Simulation summary

Compound; Case; Method; Remark; Result
gallium zinc oxide (amorphous, 1 Ga per 1 Zn); "O atom (bonded to 1 Ga and 3 Zn; 2.82 Å from the defect) at an O vacancy (charge 0; the missing O was bonded to 2 Ga and 1 Zn; nearest metals Zn at 1.5 Å, Ga at 1.6 Å, Ga at 2.5 Å, Zn at 3.0 Å and Ga at 3.3 Å)"; LAK on r²SCAN geometries; "such values missed their lab check; a learned potential made the glass; the sign means little, as η is near 1"; electric quadrupole coupling constant C_Q of the O-17 nucleus -1.30 MHz
indium zinc oxide (amorphous, 2 In per 1 Zn); "O atom (bonded to 2 In and 1 Zn; to 2 In and 2 Zn without the defect; 3.13 Å from the defect) at an O vacancy holding one H (charge +1; as H on metal; the missing O was bonded to 3 In; nearest metals In at 1.7 Å, In at 2.0 Å, In at 3.3 Å, Zn at 3.5 Å and In at 3.6 Å)"; LAK on r²SCAN geometries; "such values missed their lab check; a learned potential made the glass; includes a lasting rearrangement of the glass"; electric quadrupole coupling constant C_Q of the O-17 nucleus 3.57 MHz
In-Ga-Zn oxide (amorphous, 1:4:1 metal atomic ratio); O atom (bonded to 1 In and 2 Ga at 1.81 to 2.13 Å), defect-free, quenched sample 4; r²SCAN; "such values missed their lab check; a learned potential made the glass"; "electric quadrupole coupling constant C_Q of the O-17 nucleus 6.52 MHz; EFG tensor asymmetry 0.46"
In-Ga-Zn oxide (amorphous, 4:1:1 metal atomic ratio); "O atom (of a hydroxyl; neighbours In at 2.14 Å (which has 5 O), In at 2.30 Å (5 O), In at 2.34 Å (5 O); H at 0.991 Å; 0.99 Å from the defect) at an O vacancy holding two H (charge +2; as one H on metal and a hydroxyl; the missing O was bonded to 4 In; nearest metals In at 2.1 Å, In at 2.3 Å, In at 2.5 Å, In at 2.6 Å and Ga at 3.3 Å)"; HSE06 on r²SCAN geometries; "such values missed their lab check; a learned potential made the glass"; "electric quadrupole coupling constant C_Q of the O-17 nucleus -4.97 MHz; EFG tensor asymmetry 0.50"
indium zinc oxide (amorphous, 1 In per 1 Zn); O atom (bonded to 2 In and 2 Zn at 1.93 to 2.26 Å), defect-free, quenched sample 6; r²SCAN; "such values missed their lab check; a learned potential made the glass"; "electric quadrupole coupling constant C_Q of the O-17 nucleus 2.56 MHz; EFG tensor asymmetry 0.57"
In-Ga-Zn oxide (amorphous, 2:1:1 metal atomic ratio); "O atom (bonded to 1 In and 3 Zn; 3.09 Å from the defect) at an O vacancy (charge +2; the missing O was bonded to 2 In, 1 Ga and 1 Zn; nearest metals In at 2.1 Å, Ga at 2.4 Å, In at 2.7 Å, Zn at 2.7 Å and In at 3.5 Å)"; LAK on r²SCAN geometries; "such values missed their lab check; a learned potential made the glass; the sign means little, as η is near 1"; electric quadrupole coupling constant C_Q of the O-17 nucleus 3.69 MHz
amorphous Ga2O3; O atom (bonded to 3 Ga at 1.86 to 1.94 Å), defect-free, quenched sample 5; r²SCAN; "such values missed their lab check; a learned potential made the glass"; "electric quadrupole coupling constant C_Q of the O-17 nucleus 5.43 MHz; EFG tensor asymmetry 0.76"
gallium zinc oxide (amorphous, 5 Ga per 1 Zn); "O atom (bonded to 3 Ga; 2.98 Å from the defect) at an O vacancy (charge +2; the missing O was bonded to 3 Ga; nearest metals Ga at 2.2 Å, Ga at 2.5 Å, Ga at 2.6 Å, Ga at 3.1 Å and Zn at 3.1 Å)"; HSE06 on r²SCAN geometries; "such values missed their lab check; a learned potential made the glass"; electric quadrupole coupling constant C_Q of the O-17 nucleus 6.23 MHz